DFT results

At the DFT-r2SCAN level, diamond-cubic Ge (Fd-3m) with 3.12% of its atoms replaced by Te (1.4×10²¹ cm⁻³) (neutral dopants in a periodic supercell, undoped r2SCAN lattice parameters, without SOC, CBM taken at L) (remark: not checked against measurements) shows a band velocity relative to the undoped band's (corrected for the array's band folding, at the Fermi surface) of 1, a spectral weight kept by the unfolded band (at the Fermi surface) of 72 %, a share of the band on Te (at the Fermi surface) of 12 % and a share of the band on the replaced atom before doping (at the Fermi surface) of 3.1 %.
At the PBE0-D3(BJ) level, the gas-phase reaction AsMe2(NH2) → AsMe2 + NH2 shows a As-N distance to the leaving ligand in the reactant of 1.856 Å, a total Wiberg-Mayer bond order to the leaving ligand of 0.93, a relaxed force constant of the bond that breaks of 279 N/m, a Bader charge on the leaving ligand in the reactant of -0.50 e and an electronic dissociation energy to unrelaxed fragments of 299 kJ/mol.
According to r²SCAN+rVV10//rev-vdW-DF2, CH4* ⟶ CH3* + H* at the Al-terminated (110) facet of γ-phase TiAl (remark: not checked against measurements; the slab's lower magnetic state isn't used) has a reaction energy (each species adsorbed separately) of 0.13 eV.
At the HSE06-D3(BJ)//r²SCAN+rVV10 level, the ligand transfer O* + CCl4 → O-CCl3* + Cl*, which hands Cl to a top Ti atom (originally bonded to 5 O) on uncovered (110) surface of TiO2 in the rutile structure (A = 1.15 nm² per surface cell) (remark: not checked against measurements; other bonds change too; sensitive to the slab's thickness; the saddle may be that of another motion) shows a reverse barrier of 3.29 eV.